First-principles data

As$_2$OYb$_4$ [#139]
functional: MACE-MPA-0 (machine-learned potential)
energy of formation: -1.9 eV per atom

BaLaNSe [#29]
functional: AM05
remark: doubtful: it includes the strain energy of another functional's geometry
energy of formation: -1.7 eV per atom

Zn7STe6 [R-3m]
functional: r²SCAN
energy of formation: -0.3 eV per atom

SSeSn$_2$Te$_2$ [#3]
functional: r²SCAN
remark: doubtful: it includes the strain energy of another functional's geometry
energy of formation: -0.2 eV per atom

Al$_4$Gd$_2$NiSi$_2$ [#139]
functional: PET-OMat-S (machine-learned potential)
energy of formation: -0.6 eV per atom

Y5Si2O12 [C2/m]
functional: SevenNet-0 (machine-learned potential)
energy of formation: -3.2 eV per atom

InAg2SnBi [C2/m]
functional: r²SCAN
energy of formation: 0.1 eV per atom

Cd$_5$S$_5$SnTe [#156]
functional: r²SCAN
energy of formation: -0.5 eV per atom

Ge$_2$NbRu$_3$V [#160]
functional: PBEsol
energy of formation: -0.4 eV per atom

In$_2$N$_3$Sc [#156]
functional: LDA
remark: doubtful: it includes the strain energy of another functional's geometry
energy of formation: -0.8 eV per atom

Ge$_2$O$_8$SiSn [#65]
functional: LDA
remark: doubtful: it includes the strain energy of another functional's geometry
energy of formation: -2.2 eV per atom

AuCa$_2$Zn$_2$ [#71]
functional: HSE06
remark: doubtful: it includes the strain energy of another functional's geometry
energy of formation: -0.4 eV per atom

RePtSe2Te2 [P-3m1]
functional: r2SCAN+rVV10
energy of formation: -0.1 eV per atom

PSeSn [#71]
functional: r²SCAN
remark: doubtful: it includes the strain energy of another functional's geometry
energy of formation: 0.1 eV per atom

AgGaSc [#187]
functional: MACE-MPA-0 (machine-learned potential)
energy of formation: -0.4 eV per atom

LaMn$_2$O$_7$Sr$_2$ [#107], spins ferromagnetic
functional: rSCAN
remark: doubtful: it includes the strain energy of another functional's geometry
energy of formation: -2.9 eV per atom

FeGaV [#107]
functional: LDA
remark: doubtful: it includes the strain energy of another functional's geometry
energy of formation: -0.3 eV per atom

Al$_5$Ni$_2$Rh$_2$Si$_3$ [#42]
functional: PET-OMat-S (machine-learned potential)
energy of formation: -0.6 eV per atom

BiCdGaTe [#160]
functional: HSE06
remark: doubtful: it includes the strain energy of another functional's geometry
energy of formation: -0.3 eV per atom

Au$_3$Ca$_4$Ni [#25]
functional: PET-OMat-S (machine-learned potential)
energy of formation: -0.6 eV per atom

HfSe$_6$SnSr$_2$ [#99]
functional: optPBE-vdW
energy of formation: -1.1 eV per atom

CaLa$_3$Se$_4$ [#65]
functional: HSE06
energy of formation: -2.2 eV per atom

Ca2Au3Ga [R-3m]
functional: PBEsol
energy of formation: -0.6 eV per atom

As$_2$BiPt$_2$Sb [#4]
functional: PBEsol
energy of formation: -0.4 eV per atom

Cr$_3$In [#223]
functional: r²SCAN
energy of formation: 0.6 eV per atom

Cu$_2$PdSi [#123]
functional: WC
remark: doubtful: it includes the strain energy of another functional's geometry
energy of formation: -0.2 eV per atom

Fe$_2$NiO$_6$Ti [#146]
functional: optB88-vdW
remark: doubtful: it includes the strain energy of another functional's geometry
energy of formation: -2.0 eV per atom

Cr$_3$Ga$_2$ [#127]
functional: PBEsol
remark: not the ground state
energy of formation: 0.3 eV per atom

Nb$_2$Ta$_3$W$_3$ [#71]
functional: r²SCAN
energy of formation: -0.1 eV per atom

As$_2$AuGa$_3$Se$_2$ [#115]
functional: PBEsol
energy of formation: -0.3 eV per atom

AsGeHgPSn [#6]
functional: optB86b-vdW
energy of formation: 0.0 eV per atom

AlIn5P6 [P31m]
functional: PET-MAD-S 1.6 (machine-learned potential)
energy of formation: -0.4 eV per atom